First-principles data

compound; case; functional; remark; result
amorphous InGaZnO4; "O atom (bonded to 2 In, 1 Ga and 1 Zn; to 2 In and 1 Ga without the defect; 3.04 Å from the defect) at interstitial H (charge -1; as a hydroxyl; nearest metals Ga at 2.5 Å, Ga at 2.5 Å, Zn at 2.6 Å, Zn at 3.0 Å and In at 3.3 Å)"; DFT-r2SCAN; "such values missed their lab check; a learned potential made the glass; it may ionize in a larger cell; metals trap two of the electrons, and in HSE06 such forms are almost never as stable as charge +1; includes a lasting rearrangement of the glass"; "¹⁷O quadrupole coupling constant (C_Q) -3.98 MHz; EFG asymmetry parameter η 0.30"
In-Ga-Zn oxide (amorphous, 2:3:1 metal atomic ratio); "O atom (bonded to 3 Ga; 3.73 Å from the defect) at an O vacancy holding one H (charge +1; as H on metal; the missing O was bonded to 1 In and 2 Ga; nearest metals Ga at 2.0 Å, In at 2.0 Å, Ga at 2.4 Å, Ga at 3.5 Å and Zn at 3.5 Å)"; HSE06 on r2SCAN geometries; "such values missed their lab check; a learned potential made the glass"; ¹⁷O quadrupole coupling constant (C_Q) 5.05 MHz
amorphous indium-zinc oxide (1:2 In:Zn); O atom (bonded to 1 In and 3 Zn at 2.01 to 2.17 Å), defect-free, quenched sample 1; HSE06 on r2SCAN geometries; "such values missed their lab check; a learned potential made the glass"; ¹⁷O quadrupole coupling constant (C_Q) 3.77 MHz
amorphous-phase Ga2O3; "O atom (bonded to 3 Ga; 3.64 Å from the defect) at an O vacancy (charge +2; the missing O was bonded to 3 Ga; nearest metals Ga at 2.6 Å, Ga at 2.8 Å, Ga at 2.8 Å, Ga at 3.0 Å and Ga at 3.2 Å)"; LAK on r2SCAN geometries; "such values missed their lab check; a learned potential made the glass"; ¹⁷O quadrupole coupling constant (C_Q) 4.44 MHz
In-Ga-Zn oxide (amorphous, 3:1:2 metal atomic ratio); O atom (bonded to 2 In, 1 Ga and 1 Zn at 1.98 to 2.26 Å), defect-free, quenched sample 6; HSE06 on r2SCAN geometries; "such values missed their lab check; a learned potential made the glass; the sign means little, as η is near 1"; ¹⁷O quadrupole coupling constant (C_Q) -1.01 MHz
In-Ga-Zn oxide (amorphous, 2:1:1 metal atomic ratio); O atom (bonded to 1 In and 2 Ga at 1.82 to 2.16 Å), defect-free, quenched sample 7; r2SCAN with semicore states; "such values missed their lab check; a learned potential made the glass"; ¹⁷O quadrupole coupling constant (C_Q) 5.53 MHz